DFT results

With ωB97M-V//ωB97X-D3(BJ), we obtain for the gas-phase reaction HfCl2F2 + HF → HfClF3 + HCl (remark: this method missed its lab check on transition metals' reaction enthalpies) a ΔHr(T = 298 K) of -24.3 kJ mol⁻¹, a reaction free energy ΔG at 100 °C and 1 bar of -24.3 kJ mol⁻¹, a reaction free energy ΔG at 200 °C and 1 bar of -24.4 kJ mol⁻¹, a reaction free energy ΔG at 300 °C and 1 bar of -24.6 kJ mol⁻¹ and a reaction free energy ΔG at 400 °C and 1 bar of -24.7 kJ mol⁻¹.
Calculations on the reaction Al(Me-amd)I* → AlI* + Me-amd* on Al-terminated Ni2Al3(10-11) (Me-amd: N,N'-dimethylacetamidinate) with RPBE//rev-vdW-DF2 yield an activation energy (Ea) relative to the adsorbed reactant state of 0.50 eV.
Calculations on the reactant complex of the gas-phase protolysis Sc(Me-amd)Cp2 + N2H4 → Sc(Me-amd)(NH2NH)Cp + CpH (singlet; Me-amd: N,N'-dimethylacetamidinate) with ωB97M-V//ωB97X-D3(BJ) (remark: not checked against measurements) yield a relative enthalpy ΔH at 298 K (isolated reactants taken as zero) of -40.9 kJ mol⁻¹.
Calculations on TS1 in water for the OH⁻ ion breaking the Si-O linkage of Si(CH3)(OH)2-OSiH3 (cluster model for a low-k organosilicate dielectric) (2 further explicit waters, etchant at 1 mol/L, associative path; at this point: Si-O forms) with B3LYP-D4/C-PCM yield a Si–O distance to the leaving group of 1.705 angstrom, an imag. freq. (abs. value) of 162 cm^-1, a r(Si–O, forming) of 2.355 angstrom and an angle between the incoming and leaving groups at the reaction center of 178 deg.
Calculations on the oxidation of the In–As bond in the InAs cluster model In(OH)2(H2O)-AsH2 by H2O2 in aqueous solution (stepwise oxidation, etchant concentration 1 mol/L, no extra explicit H2O) with ωB97M-V/C-PCM//B3LYP-D4 (remark: this method missed its lab check; B3LYP-D4 and ωB97M-V disagree, so the saddle may be misplaced; probably too high, as this functional overestimates saddles with a long O-O bond; the metal has fewer neighbors than in many solids, so may react far more easily than its film; the metal may hold too few waters; ωB97M-V's barriers on metals are below measured ones) yield a ΔG‡ at 25 °C (maximum rise in G from the reactants or any prior minimum) of 134.4 kJ mol⁻¹ and a log10 of the pseudo-first-order Eyring rate constant per bond in s⁻¹ at 25 °C and 1 mol/L etchant of -10.8.
Calculations on polar orthorhombic (Pca21) HfO2 with Al on 3.12% of the cation sites and H on 1.56% of the anion sites (stress-free, one quasi-random Hf31AlO63H cell) with HSE06 (remark: not checked against measurements) yield an orientationally averaged ε∞ of 4.40.
Calculations on the scandium vacancy complexed with a nitrogen dopant on an oxygen site (V_{Sc}–N_{O}) in cubic Sc2O3 (defect charge +4, C1 point symmetry) with RPBE at r2SCAN's lattice yield a ⟨d(N–O)⟩ over 2 O neighbors of the defect N of 1.250 angstrom.
Calculations on a Ga atom (bonded to 4 O; 3.68 Å from the defect) at interstitial H (charge -1; as H on metal; nearest metals Ga at 1.6 Å, Ga at 2.9 Å, In at 3.4 Å, In at 3.4 Å and Ga at 3.5 Å) in amorphous In-Ga oxide (In:Ga = 1:5) with r²SCAN (remark: such values missed their lab check; a learned potential made the glass; usually not the lowest form at this charge) yield a nuclear quadrupole coupling constant C_Q of ⁷¹Ga of 12.5 MHz and a quadrupolar asymmetry parameter ηQ of 0.58.
With r²SCAN, we obtain for a Zn atom (neighbours O at 1.95, 1.97 and 2.12 Å; H at 1.57 Å; nearest metal Zn at 2.79 Å; 1.57 Å from the defect) at interstitial H (charge -1; as H on metal; nearest metals Zn at 1.6 Å, Zn at 1.9 Å, Zn at 2.7 Å, Ga at 2.9 Å and Zn at 3.3 Å) in amorphous In-Ga-Zn oxide (In:Ga:Zn = 1:3:6) (remark: not checked against measurements; a learned potential made the glass; usually not the lowest form at this charge; includes a lasting rearrangement of the glass; without the cell's charged background, about 0.2 eV higher per unit of positive charge; with the core hole its sign may differ) an initial-state chemical shift of the Zn 1s binding energy from its mean in the defect-free film of 0.47 eV and an initial-state Zn 1s core-level binding energy shift relative to the same atom in the defect-free structure of 0.01 eV.
With HSE06, we obtain for a silicon dopant on a germanium site complexed with an aluminum dopant on a germanium site (Si_{Ge}–Al_{Ge}) in rutile GeO2 (P4_2/mnm) (charge-state-specific ground-state geometry) (remark: the supercell may bias an open shell's anisotropy; not checked against measurements) a formation energy change ΔE_form of the defect in charge state 0 for a -1.5% hydrostatic change in cell volume of -95 meV, a formation energy change ΔE_form of the defect in charge state 0 for a +1.5% hydrostatic change in cell volume of 86 meV, a ΔE_form (-2% biaxial strain, (001) plane, q = 0) of -120 meV, a ΔE_form (+2% biaxial strain, (001) plane, q = 0) of 71 meV, a ΔE^f (q = 0, σ ∥ [100], ε = -1%) of -14 meV and a ΔE^f (q = 0, σ ∥ [100], ε = +1%) of 14 meV.
With DD-r2SCAN, we obtain for a copper dopant on a hafnium site (Cu_{Hf}) in zircon-type HfSiO4 (total magnetization (μB): 1 for q = -2, 0 for q = -3) (remark: such barriers missed their lab check, and real ones can be far lower) an electron capture barrier Eb (classical, CCD, initial charge state q = -2) of 0.37 eV and an electron capture barrier from Marcus theory (initial charge state -2) of 0.34 eV.
Calculations on interstitial O near the HfO2/GaN(0001) interface (depth 4.4 Å in a-HfO2 from interface 2 (N-face GaN (000-1) against HfO2), coordinated by 3 Hf and 1 O at q = 0, by 4 Hf at q = -2) with HSE06 (remark: one site in one model; a metastable level; includes a wider rearrangement of the stack; not converged with the cell's size; this method missed its lab check; includes rebonding) yield a mass-weighted distortion ΔQ (0/-1) of 49.4 amu^½ Å.
With r2SCAN+rVV10, we obtain for the band of the antisymmetric Si-C stretch of CH3 bonded to Si (mixed with the rock of CH3 bonded to Si; 2 modes per cell) at the reacting site after the step N-H* + SiMe3(NMe2) → N-SiMe3* + HNMe2 on GaN(10-10), with one NH2 on each top Ga and one H on each top N (1.0 nm² cell) (remark: not checked against measurements; the product may have lower forms) an IR band intensity per simulation cell (electric field along the surface normal) of 1.6 km/mol.
Calculations on an O atom (bonded to 1 In and 2 Ga; 2.71 Å from the defect) at interstitial H (charge -1; as H on metal; nearest metals Ga at 1.5 Å, In at 2.5 Å, Ga at 2.6 Å, Ga at 3.1 Å and In at 3.4 Å) in amorphous InGaO_x (In/Ga = 2/1) with HSE06 on r2SCAN geometries (remark: such values missed their lab check; a learned potential made the glass; usually not the lowest form at this charge; includes a lasting rearrangement of the glass) yield an electric quadrupole coupling constant C_Q of the O-17 nucleus of 6.17 MHz.
Calculations on an yttrium dopant on a zirconium site complexed with a titanium dopant on a hafnium site (Y_{Zr}–Ti_{Hf}) in hafnium zirconium oxide HfZrO4 (Pc) (polar orthorhombic phase, Hf and Zr in alternate (001) planes, charge -1, atom: O with 1 Ti at 1.87 Å, 1 Zr at 2.14 Å and 1 Y at 2.18 Å, 1.9 Å from the defect) with HSE06 ΔSCF on r2SCAN geometries (remark: such values missed their lab check) yield an O 1s binding energy shift with respect to the corresponding site in the pristine bulk of -0.27 eV and a ΔEB(O 1s) relative to the perfect-crystal O site average of -0.51 eV.
Calculations on a surface Ta atom (bonded to H and 10 Ta, and to C of the adsorbate; 0.1 Å above the adsorbate-free surface's top heavy atom; one of 2 alike) beside reacted C2H4 (split into C2H2 (on Ta) and 2 × H (on Ta)) on adsorbate-free Ta(110) (areal coverage of 0.81 per square nanometer) with RPBE ΔSCF on r2SCAN+rVV10 geometries (remark: other products may be lower) yield an EB(Ta 4f7/2) (EF = 0, calibrated to one experimental line) of 22.14 eV and a Ta 4f7/2 BE shift from the substrate signal of 0.58 eV.
Calculations on a single palladium adatom at an A-type step, with its square microfacet, on Ag(111) with transition-state theory on r2SCAN+rVV10 (remark: this method missed its lab check on barriers; the prefactor is assumed, and may be tenfold off; only a scale, as the barrier is under 3 kT) yield an exchange-mediated step-descent rate per path, 400 °C of 1.1e+11 s⁻¹.
With r2SCAN+rVV10, we obtain for polar orthorhombic HfO2 (space group 29) with cation-site Tb at 6.25% and compensating O vacancies on 1.56% of the O sublattice (fully relaxed, one Hf30Tb2O63 special quasirandom structure (SQS), single-domain, x_1 along the long axis and x_3 along P, with P referenced to fluorite) (remark: not checked against measurements) an elastic tensor component C11 of 386 GPa, an elastic tensor component C22 of 394 GPa, an elastic tensor component C33 of 388 GPa, an elastic tensor component C23 of 129 GPa, an elastic tensor component C13 of 118 GPa and an elastic tensor component C12 of 152 GPa.
Calculations on a gold interstitial (Au_{i}) in orthorhombic Ta2Bi2SrO9 (Cmc2_1) with DD-RSH-CAM (remark: a further charge may be stable; a lower state may be missing; this method missed its lab check) yield a highest stable charge state of 5 e and a minimum stable charge q_min of -1 e.
With LC-ωPBE-D3(BJ)/SMD//B3LYP-D4, we obtain for the Al-N hydrolysis step in acidic wet etching of AlN (modeled by the AlCl2(H2O)-NHAl(OH)2(H2O) cluster) with aqueous H3O⁺ (extra explicit H2O: 3, etchant: 1 mol/L, reaction type: hydrolysis) (remark: this method missed its lab check; the metal has fewer neighbors than in many solids, so may react far more easily than its film; the metal may hold too few waters; ωB97M-V's barriers on metals are below measured ones; forms with a further bridge, which can be much lower, were left out) a ΔG‡ at 25 °C (maximum rise in G from the reactants or any prior minimum) of 48.8 kJ mol⁻¹ and a log10 of the pseudo-first-order Eyring rate constant per bond in s⁻¹ at 25 °C and 1 mol/L etchant of 4.2.
With r2SCAN on r2SCAN+rVV10 geometries, we obtain for an O atom (bonded to H and O, and to Ti of the surface; donating an H bond to O) of intact adsorbed H2O2 on bare (101) surface of anatase TiO2 (areal coverage of 0.86 per square nanometer) (remark: less sure, as electrons probably drifted into a level that the hole pulls down) a Bader charge of O with the core hole (hole charge included) of -0.48 e and an extra electrons in the adsorbate's Bader volumes with the core hole relative to the ground state (overestimate of charge transfer) of 0.22.
Calculations on the open step (edge ∥ [11-2]) on the (111) surface (Ti termination) of titanium nitride TiN (Fm-3m) (monolayer-high unreconstructed step from the (243) vicinal surface, terrace width 8.9 Å, second most stable edge termination in PBEsol for μ midway between the elemental limits, lowest-coordinated edge atom Ti (CN 2), stoichiometric) with RPBE on rescaled PBEsol geometries (remark: such dipoles came out smaller than the few measured ones) yield a step dipole moment per repeat unit (positive when it reduces the work function) of 1.035 D.
Calculations on the aluminum vacancy complexed with a scandium dopant on an aluminum site (V_{Al}–Sc_{Al}) in aluminum nitride AlN (charge -3, atom: N with 3 Al at 1.78 to 1.80 Å, 2.1 Å from the defect) with r2SCAN ΔSCF (remark: such values missed their lab check) yield a ΔEB(N 1s) relative to the perfect crystal of -2.98 eV, an initial-state contribution to the N 1s core-level shift relative to the perfect crystal of -2.90 eV and a final-state relaxation contribution to the N 1s BE shift from the perfect-lattice value of -0.08 eV.
With harmonic transition-state theory on optB88-vdW//rev-vdW-DF2, we obtain for the splitting of an acac ligand from adsorbed Cu(acac)2, giving adsorbed Cu(acac) and co-adsorbed acac, on the Al-terminated (001) surface of θ-CuAl2 precovered with 2.7 C2H5 per square nanometre (1.83 nm² cell, acac: acetylacetonate) (remark: the same calculation in rev-vdW-DF2 missed its lab check on clean surfaces' barriers; the surface itself rearranges; it may split as it lands; the saddle has no imaginary mode on a rigid slab; an earlier saddle may be higher; may be too fast, as any rise to the separated fragments isn't counted) a base-10 logarithm of the forward reaction rate constant in s⁻¹ at 200 °C of 6.9, a base-10 logarithm of the forward reaction rate constant in s⁻¹ at 300 °C of 7.9 and a base-10 logarithm of the forward reaction rate constant in s⁻¹ at 400 °C of 8.6.